Q: What does r2SCAN meta-GGA give for a neutral Mo-on-Pd antisite in MoPd12 intermetallic (No. 204) (cell size N_atoms = 26)?
A: The density of electronic states g(E) within roughly 0.4 eV on either side of the Fermi level is 0.933 states/eV per atom.

Q: What does BEEF-vdW give for tantalum niobium tungsten carbide (TaNbW2C3) (No. 160)?
A: The density of electronic states g(E) within roughly 0.4 eV on either side of the Fermi level is 0.455 states/eV per atom.

Q: What does GGA-PBEsol give for a neutral O interstitial in Sc2Se (P-3m1) (27-atom cell)?
A: The density of electronic states g(E) within roughly 0.4 eV on either side of the Fermi level is 0.968 states/eV per atom.

Q: What does HSE06 hybrid DFT give for A15 Nb3Ge (No. 223)?
A: The density of electronic states g(E) within roughly 0.4 eV on either side of the Fermi level is 0.888 states/eV per atom.

Task: estimate the r2SCAN meta-GGA result for MoPdRh7 intermetallic (No. 44).
Answer: density of electronic states g(E) within roughly 0.4 eV on either side of the Fermi level 0.952 states/eV per atom and mixing energy relative to MoPd8 and MoRh8 in the I4/mmm structure 14.71 meV per atom

Task: estimate the HSE06 hybrid DFT result for a neutral N vacancy (next to 5 Hf and 1 Nb) in hafnium niobium nitride (Hf4NbN5) (No. 87) (cell size N_atoms = 30).
Answer: density of electronic states g(E) within roughly 0.4 eV on either side of the Fermi level 0.239 states/eV per atom

Q: What does r2SCAN meta-GGA give for substitutional Sn on the Zr site (15-fold site) in zirconium iridium nitride (Zr3IrN) (No. 63) (substituted fraction x = 1/18)?
A: The density of electronic states g(E) within roughly 0.4 eV on either side of the Fermi level is 0.552 states/eV per atom.

Q: What does GGA-PBEsol give for CoGa2 intermetallic (No. 123)?
A: The density of electronic states g(E) within roughly 0.4 eV on either side of the Fermi level is 0.523 states/eV per atom.

Task: estimate the r2SCAN meta-GGA result for substitutional C on the N site (site 5 of 6) in hafnium zirconium tantalum nitride (Hf3Zr2TaN6) (No. 156) (substituted fraction x = 1/24).
Answer: density of electronic states g(E) within roughly 0.4 eV on either side of the Fermi level 0.262 states/eV per atom

When MnGaGe (P4/nmm) is measured, the ordered moment is 1.66 μB (Cu2Sb type, for Mn, M(I) site).
Q: What does HSE06 hybrid DFT give for manganese gallium germanide (MnGaGe) (No. 129)?
A: The density of electronic states g(E) within roughly 0.4 eV on either side of the Fermi level is 0.257 states/eV per atom, the spin polarisation of the electronic states near the Fermi level is -5.24 % and the max. atomic spin moment m_s is 4.011 μB.

Task: estimate the r2SCAN+SOC result for substitutional Mo on the Ta site (site 2 of 3) in titanium tantalum carbide (TiTa5C3) (No. 146) (substituted fraction x = 1/20).
Answer: density of electronic states g(E) within roughly 0.4 eV on either side of the Fermi level 0.380 states/eV per atom

Task: estimate the HSE06 hybrid DFT result for a neutral Nb-on-W antisite in NbW2Mo8 intermetallic (No. 12) (cell size N_atoms = 33).
Answer: density of electronic states g(E) within roughly 0.4 eV on either side of the Fermi level 0.393 states/eV per atom

Task: estimate the r2SCAN meta-GGA result for substitutional Fe on the Ru site in Sc3Ru2Co intermetallic (No. 12) (substituted fraction x = 1/8) (remark: doubtful: the cells may be in different spin or electronic states, so their differences needn't come from the stated change).
Answer: density of electronic states g(E) within roughly 0.4 eV on either side of the Fermi level 0.608 states/eV per atom and net spin magnetization integrated over the cell 4.143 μB

Task: estimate the GAM result for substitutional Sr on the Ba site in BaCa2Au2 intermetallic (No. 36) (substituted fraction x = 1/6).
Answer: density of electronic states g(E) within roughly 0.4 eV on either side of the Fermi level 0.693 states/eV per atom

Task: estimate the DFT-LDA result for Mg2HfPt3 intermetallic (No. 164).
Answer: density of electronic states g(E) within roughly 0.4 eV on either side of the Fermi level 0.467 states/eV per atom

Q: What does GGA-PBEsol give for Sc substituting for Ca in BaCaLa2Rh (P2/m) (1 in 6)?
A: The density of electronic states g(E) within roughly 0.4 eV on either side of the Fermi level is 1.176 states/eV per atom.